Crystal, Space group, Case, Functional, Result
PdSiF₆, R3̄, T = 600 K, r²SCAN, lattice thermal conductivity 3.8 W/(m K); isotopically pure lattice thermal conductivity 3.8 W/(m K); lattice thermal conductivity in 100 nm grains 2.8 W/(m K); lattice thermal diffusivity 1.2 mm²/s; isochoric heat capacity 3.28 MJ/(m³ K); heat capacity weighted anharmonic linewidth percent of frequency 5.0
Er₂Si₂O₇, P2₁/c, T = 300 K, r²SCAN, lattice thermal conductivity within one 100 nm grain (a) 3.8 W/(m K); lattice thermal conductivity within one 100 nm grain (b) 3.5 W/(m K); lattice thermal conductivity within one 100 nm grain (c) 3.9 W/(m K)